## Cu2MnV3S8 in R3m
r2SCAN+rVV10 results
total magnetic moment per atom: 0.57 μB/atom

## Lu2RuO5 in Pnma
r2SCAN results
total magnetic moment per atom: 0.00 μB/atom

## Fe4Al5 in I4/mmm
r2SCAN results
total magnetic moment per atom: 0.94 μB/atom

## tetragonal PdTiO2 in #82
r2SCAN+U results
total magnetic moment per atom: 0.00 μB/atom

## Nb3CrZn2C in Fd-3m
PBEsol results
total magnetic moment per atom: 0.23 μB/atom

## monoclinic MgSc2WTe6 in #12
r2SCAN+rVV10 results
remark: the magnetic order is undecided
total magnetic moment per atom: 0.20 μB/atom

## hexagonal Hf6MnBi2 in #189
r2SCAN results
total magnetic moment per atom: 0.00 μB/atom

## orthorhombic Sr10Ni5O19 in #71
r2SCAN results
remark: the magnetic order is undecided
total magnetic moment per atom: 0.08 μB/atom

## orthorhombic ordered In0.5Ga0.5Sb2 in #22
r2SCAN+rVV10 results
total magnetic moment per atom: 0.00 μB/atom

## tetragonal CuBeAlWN4 in #82
r2SCAN results
total magnetic moment per atom: 0.00 μB/atom

## rhombohedral LuCo(BO3)2 in #148
r2SCAN+U results
total magnetic moment per atom: 0.00 μB/atom

## MoNi4P in C2/m
r2SCAN results
remark: the magnetic order is undecided
total magnetic moment per atom: 0.15 μB/atom

## tetragonal Co6Ni4Pd3Cu11 in #99
r2SCAN results
remark: the magnetic order is undecided
total magnetic moment per atom: 0.56 μB/atom

## monoclinic ZnNi2GeO5 in #12
r2SCAN+U results
total magnetic moment per atom: 0.00 μB/atom

## monoclinic Cu2ZrO5 in #9
r2SCAN results
total magnetic moment per atom: 0.00 μB/atom

## K2Na2CdP2 in R-3m
r2SCAN results
total magnetic moment per atom: 0.00 μB/atom